Calculated properties

DFT-PBE predicts that orthorhombic Ho₃Cr₃GeSi₅ [Imm2] has a lattice constant a of 8.180 Å, a lattice constant b of 18.50 Å and a lattice constant c of 5.322 Å.
DFT-PBEsol predicts that monoclinic ordered CsO₃Br₀.₅Cl₀.₅ [Cm] has a lattice constant a of 6.616 Å, a lattice constant b of 6.385 Å, a lattice constant c of 9.237 Å, a density of 4.067 g/cm³, a mean distance to the nearest neighbour of 1.908 Å and a β of the conventional cell of 93.00 °.
DFT-PBE gives rhombohedral TiWMoC₂ [R3m] a lattice constant a of 3.027 Å, a lattice constant c of 22.21 Å, a density of 9.942 g/cm³ and a mean distance to the nearest neighbour of 2.122 Å.
DFT (LDA) gives cubic ordered Cd₀.₇₅Zn₀.₂₅S [P-43m] (at 4.5 GPa) a lattice constant a of 5.551 Å, a density of 5.154 g/cm³, a mean distance to the nearest neighbour of 2.338 Å, a shortest distance from S to its first shell of neighbours of 2.271 Å, a longest distance from S to its first shell of neighbours of 2.451 Å and a change in volume of -5.337 %.